Crystal, Symmetry, Case, Theory, Remark, Result
MgAgAs-type TiPtGe, -, +1.5% uniaxial strain along [110], r2SCAN+D3(BJ)-ATM, -, "E_strained − E_unstrained 2.321 meV atom⁻¹; uniaxial stress (+ tensile, − compressive) 2.878 GPa"
tetragonal PTO, "P4mm, no. 99", +1.2% shear strain between [100] and [001], DFT (r2SCAN), -, E_strained − E_unstrained 0.344 meV atom⁻¹; shear stress 0.700 GPa
white tin (tin), -, "-3.6% uniaxial strain along [100], other dimensions held", HSE12s, doubtful, E_strained − E_unstrained 9.557 meV atom⁻¹
Cu2SiS3, "Cmc2_1, no. 36", -1% uniaxial strain along [100], SevenNet-l3i5 (machine-learned potential), -, "E_strained − E_unstrained 0.444 meV atom⁻¹; uniaxial stress (+ tensile, − compressive) -0.798 GPa"
Sr4GeTeI2, "P2/m, no. 10", "+3% uniaxial strain along [100], other dimensions held", DFT (PBEsol), -, "E_strained − E_unstrained 4.532 meV atom⁻¹; uniaxial stress (+ tensile, − compressive) 1.282 GPa"
HfPtSSe3, "P3m1, no. 156", +3% biaxial strain in the (0001) plane, rVV10, -, E_strained − E_unstrained 18.45 meV atom⁻¹; ⟨σ∥⟩ (tension positive) 4.055 GPa
SrPbTeO6, "P312, no. 149", +1.5% shear strain between [0001] and [11-20], r2SCAN+rVV10, -, E_strained − E_unstrained 0.430 meV atom⁻¹; shear stress 0.605 GPa
BaAl2O4 (barium aluminate), "Ama2, no. 40", -1% biaxial strain in the (001) plane, AM05, -, E_strained − E_unstrained 1.638 meV atom⁻¹; ⟨σ∥⟩ (tension positive) -1.867 GPa
MgZn3S2Se2, "R3m, no. 160", "+1% uniaxial strain along [0001], other dimensions held", DFT (r2SCAN), -, "E_strained − E_unstrained 0.852 meV atom⁻¹; uniaxial stress (+ tensile, − compressive) 1.237 GPa"
ZnAl4Sb4S, "R3m, no. 160", +3.38% shear strain between [0001] and [1-100], DFT (PBEsol), -, E_strained − E_unstrained 2.367 meV atom⁻¹; shear stress 0.811 GPa
In2Al2P3As, "P-4m2, no. 115", -1.5% uniaxial strain along [110], DFT (r2SCAN), -, "E_strained − E_unstrained 1.200 meV atom⁻¹; uniaxial stress (+ tensile, − compressive) -1.066 GPa"
MnAl5, P-62m, +0.5% biaxial strain in the (0001) plane, DFT (r2SCAN), -, E_strained − E_unstrained 0.658 meV atom⁻¹; ⟨σ∥⟩ (tension positive) 1.472 GPa
InGaZnO4 (IGZO), "R3m, no. 160", +1.5% uniaxial strain along [1-100], DFT (PBEsol), -, "E_strained − E_unstrained 1.271 meV atom⁻¹; uniaxial stress (+ tensile, − compressive) 2.336 GPa"
Ta3Pd2, "I4/mmm, no. 139", +2% biaxial strain in the (001) plane, SevenNet-0 (machine-learned potential), -, E_strained − E_unstrained 5.104 meV atom⁻¹; ⟨σ∥⟩ (tension positive) 2.405 GPa
ScCoIr2B2, "Cccm, no. 66", +2% biaxial strain in the (010) plane, hybrid DFT (HSE06), -, E_strained − E_unstrained 13.74 meV atom⁻¹; ⟨σ∥⟩ (tension positive) 8.985 GPa
Be2SnSiAs4, "I-4, no. 82", +0.8% biaxial strain in the (110) plane, vdW-DF-cx, -, E_strained − E_unstrained 1.278 meV atom⁻¹; ⟨σ∥⟩ (tension positive) 1.260 GPa
InAlPAs, "Pmm2, no. 25", +3% biaxial strain in the (001) plane, rSCAN, -, E_strained − E_unstrained 13.39 meV atom⁻¹; ⟨σ∥⟩ (tension positive) 2.889 GPa
HfSSe, "P3m1, no. 156", -2.4% biaxial strain in the (0001) plane, rVV10, -, E_strained − E_unstrained 13.31 meV atom⁻¹; ⟨σ∥⟩ (tension positive) -3.715 GPa
CoPd3, "P4/mmm, no. 123", +1% biaxial strain in the (001) plane, hybrid DFT (HSE06), doubtful, E_strained − E_unstrained 1.477 meV atom⁻¹
CdZnSeTe, P3m1, -4.5% biaxial strain in the (0001) plane, DFT (LDA), -, E_strained − E_unstrained 33.25 meV atom⁻¹; ⟨σ∥⟩ (tension positive) -4.429 GPa
Sn2Ge3S2Te3, "Cm, no. 8", +0.5% uniaxial strain along [100], DFT (PBEsol), -, "E_strained − E_unstrained 0.084 meV atom⁻¹; uniaxial stress (+ tensile, − compressive) 0.211 GPa"
PdO2 (palladium dioxide), "P6_3mc, no. 186", "+1.5% biaxial strain in the (0001) plane, other dimensions held", PET-OMat-S+D3(BJ) (machine-learned potential), -, E_strained − E_unstrained 5.826 meV atom⁻¹; ⟨σ∥⟩ (tension positive) 5.271 GPa
Sr2TaNO3, "Cmcm, no. 63", "-3.6% biaxial strain in the (010) plane, other dimensions held", r2SCAN+rVV10, -, E_strained − E_unstrained 45.57 meV atom⁻¹; ⟨σ∥⟩ (tension positive) -15.12 GPa
SiS, Cmc21, "+3% biaxial strain in the (010) plane, other dimensions held", HSE06+D3(BJ), -, E_strained − E_unstrained 17.03 meV atom⁻¹; ⟨σ∥⟩ (tension positive) 4.021 GPa
Mg2SSe, R-3m, +1% biaxial strain in the (0001) plane, DFT (r2SCAN), -, E_strained − E_unstrained 1.840 meV atom⁻¹; ⟨σ∥⟩ (tension positive) 1.584 GPa
Li2Mg2TlGaO6, "C2, no. 5", +1.5% biaxial strain in the (001) plane, DFT (PBEsol), -, E_strained − E_unstrained 3.793 meV atom⁻¹; ⟨σ∥⟩ (tension positive) 3.972 GPa
ScGaAl2N4, "P3m1, no. 156", "-1.5% uniaxial strain along [0001], other dimensions held", DFT (LDA), -, "E_strained − E_unstrained 2.618 meV atom⁻¹; uniaxial stress (+ tensile, − compressive) -4.686 GPa"
Sr2AsI, "R-3m, no. 166", "+3% uniaxial strain along [1-100], other dimensions held", DFT (r2SCAN), -, "E_strained − E_unstrained 5.849 meV atom⁻¹; uniaxial stress (+ tensile, − compressive) 1.689 GPa"
Ag2HgSnS3Se, "Cm, no. 8", -2% uniaxial strain along [010], r2SCAN+SOC, -, "E_strained − E_unstrained 1.372 meV atom⁻¹; uniaxial stress (+ tensile, − compressive) -0.866 GPa"
AgCd2InS4, "I-42m, no. 121", -1.5% biaxial strain in the (001) plane, PET-OMat-S (machine-learned potential), -, E_strained − E_unstrained 1.748 meV atom⁻¹; ⟨σ∥⟩ (tension positive) -0.733 GPa
In4NSbPAs, Cm, +0.75% uniaxial strain along [010], HISS+SOC, -, "E_strained − E_unstrained 0.390 meV atom⁻¹; uniaxial stress (+ tensile, − compressive) 0.745 GPa"
MgPb3SnS5, "R3m, no. 160", -2.4% uniaxial strain along [0001], PET-OMAD-S (machine-learned potential), -, "E_strained − E_unstrained 2.177 meV atom⁻¹; uniaxial stress (+ tensile, − compressive) -1.139 GPa"